DFT results

According to transition-state theory on ωB97M(2)//PBE0-D3(BJ) with Lindemann falloff, the gas-phase reaction Si(CH3)3(N(CH3)2) → Si(CH2)(CH3)(N(CH3)2) + CH4 (remark: the same calculation in ωB97M-V missed its lab check on main-group rates) has a base-10 logarithm of the reaction rate constant in s⁻¹ at 300 °C in N2 at 100 Pa of -18.8. According to HSE06-D3(BJ)//r²SCAN+rVV10, the reaction [C2F3O2]* + MoO2Cl2 → Cl* + [C2F3O2]MoO2Cl at a full inhibitor layer of CF3COOH (bound by CF3COOH + OH* → C2O2F3* + H2O; 3.4 per nm²), less one molecule per cell, on amorphous SiO2 surface with an OH density of 4.1 nm⁻² (1.45 nm² cell) (remark: not checked against measurements; an unconfirmed saddle; one patch of a glass that a learned potential made; the slab has a lower form) has an apparent activation energy relative to the separated reactants of 0.88 eV and an activation energy E_a referenced to the adsorbed state of 1.65 eV. At the ωB97M-V without VV10//ωB97X-D3(BJ) level, gaseous SiI(OMe)2 (name: iododimethoxosilicon) (remark: not checked against measurements) shows an orientationally averaged static electronic polarizability of 14.7 Å^3. At the transition-state theory on optB88-vdW//r²SCAN+rVV10 level, BCl3 adsorbed on H-terminated Si0.5Ge0.5(100)-(2×1) (one H per dimer atom) (1.22 nm² cell) (remark: not checked against measurements; one random arrangement of the alloy) shows a common logarithm of k_des in s⁻¹ for the molecularly adsorbed species leaving intact at 150 °C of 12.1 and a common logarithm of k_des in s⁻¹ for the molecularly adsorbed species leaving intact at 250 °C of 12.7. At the HSE06 on r²SCAN geometries level, an O atom (neighbours Ga at 1.85 Å (which has 4 O), Ga at 1.87 Å (3 O), Zn at 1.99 Å (4 O); 2.69 Å from the defect) at an O vacancy (charge +1; the missing O was bonded to 1 In, 1 Ga and 2 Zn; nearest metals Ga at 1.8 Å, In at 2.1 Å, Zn at 2.3 Å, Zn at 2.5 Å and In at 3.6 Å) in non-crystalline InGaZnO4 formed by cooling at 270 kelvin per picosecond (remark: not checked against measurements; a learned potential made the glass; this form is never the stable one in HSE06) shows a contact hyperfine parameter for O-17 of -41.5 MHz, a smallest-magnitude principal component of the oxygen-17 hyperfine interaction of -33.7 MHz, an intermediate-magnitude principal value of the ¹⁷O hyperfine tensor of -33.9 MHz and a ¹⁷O HFC tensor principal value of greatest magnitude of -57.0 MHz. According to r2SCAN meta-GGA, F-decorated O vacancy near the interface of amorphous Al2O3 on amorphous InGaZnO4 (2.0 Å into the amorphous Al2O3 from interface 2) (remark: one site in one model; a lower structure may be missing; not checked against measurements) has a F binding energy relative to interstitial F 4.2 Å into a-Al2O3, positive if bound, E_F at the VBM of a-InGaZnO4 of 1.58 eV, an E_b(F) referenced to F interstitial 4.2 Å inside a-Al2O3, bound > 0, E_F = midgap of a-InGaZnO4 of 1.58 eV and a F binding energy relative to interstitial F 4.2 Å into a-Al2O3, positive if bound, E_F at the CBM of a-InGaZnO4 of 1.58 eV. According to r²SCAN+rVV10, the tetragonal P42/nmc phase of Hf0.5Zr0.5O2 with Mo substituting on 12.5% of the cation sublattice, charge-balanced by vacancies on 6.25% of the cation sites (stress-free, one quasi-random Zr14Hf12Mo4O64 cell) (remark: this method missed its lab check; the tetragonal cell is distorted, and is tetragonal only on average) has a ⟨ε^S⟩, static relative permittivity of 31.9, a smallest principal value of ε_r^S (static) of 24.0, an intermediate principal low-frequency dielectric constant at constant strain, ionic plus electronic of 33.4 and a largest principal static dielectric constant at fixed strain of 38.2. According to DFT (PBEsol), anti-site disordering in Pd2Si (P-62m) (long-range order parameter 0.90, where 1 is ordered and 0 random) (remark: a cell changed shape, which a film might not allow) has a DOS at E_F of 0.22 states/(eV atom) and an energy per atom relative to the perfect crystal of 0.073 eV atom⁻¹. At the ωB97M-V//ωB97X-D3(BJ) level, the gas-phase ion-pair formation e⁻ + SiMe2(NHMe) → SiMe(NHMe)⁺ + CH3⁻ + e⁻ (remark: not checked against measurements) shows a thermochemical threshold at 0 K of 9.63 eV. According to r²SCAN+rVV10, a C atom (bonded to 3 H and Si; one of 3 alike) of intact adsorbed SiMe3(NMe2) on fluorinated (-111) facet of m-HfO2 (θ_F = 18.3 nm⁻²) (coverage 0.76 per nm²) (remark: the surface is metastable, as it has a lower form; a bond of the surface opens) has an internuclear distance of the carbon-hydrogen bond of 1.09 angstrom, an internuclear distance of the carbon-silicon bond of 1.86 angstrom and a perpendicular height above the outermost heavy atom of the adsorbate-free substrate of 2.1 angstrom. According to a collision-limit estimate on r²SCAN-D4//PBE0-D3(BJ) with Lindemann falloff, the gas-phase reaction RuCp2 → Ru(cyclo[CCHCHCHCH])Cp + H (remark: not checked against measurements) has a common logarithm of an upper bound to k in s⁻¹ at 300 °C, N2 bath gas at 100 Pa of -23.3. At the transition-state theory on r²SCAN+rVV10 level, GeCl4 adsorbed on Si(100) (2×1) reconstructed surface with every dimer atom capped by one H (1.18 nm² cell, gas at 10 Pa) (remark: not checked against measurements) shows a log10 of the equilibrium fractional coverage of the molecular (non-dissociated) precursor state at 250 °C, ignoring its reactions of -9.5. At the rev-vdW-DF2 level, Ir on Mo's site in free-standing monolayer 2H-MoSe2 (remark: such values missed their lab check) shows a transition level ε(1-/0) measured from the VBM of 1.35 eV, a transition level ε(1-/0) measured down from the CBM of 0.15 eV, a position of the 0/-1 defect transition level relative to E_vac of -4.19 eV, a transition level ε(2-/1-) measured from the VBM of 2.13 eV, a transition level ε(2-/1-) measured down from the CBM of -0.63 eV and a position of the -1/-2 defect transition level relative to E_vac of -3.41 eV. At the LDA on r²SCAN+rVV10 geometries level, a slab model of the orthorhombic Pca21 ZrO2 (011) surface (free-standing, 8 cation layers) (polar axis c, with 1 H2O taken up on each face per 38 Å² cell) (remark: not checked against measurements; includes the effect of the field from its faces' net charge; it may have no barrier to the lower form; only metastable) shows a surface excess energy per unit area relative to the parent crystal and gaseous H2O at 0 K, averaged over both sides of 0.928 J m-2 and a total energy referenced to the bulk monoclinic (P21/c) crystal and isolated H2O molecules at T = 0 K of 314.1 meV per cation. According to HSE06 ΔSCF on r²SCAN geometries, a phosphorus vacancy in GaP (charge -1, atom: Ga with 4 P at 2.34 to 2.38 Å, 4.6 Å from the defect) (remark: such values missed their lab check, which had only other elements) has a Ga 2p XPS chemical shift relative to the defect-free host of -0.36 eV. At the DD-RSH-CAM level, hydrogen substituting for oxygen in ferroelectric LiNbO3 (remark: a further charge may be stable; this method missed its lab check) shows a highest stable charge state of 3 e and a q_min (lowest stable charge state) of 0.00 e.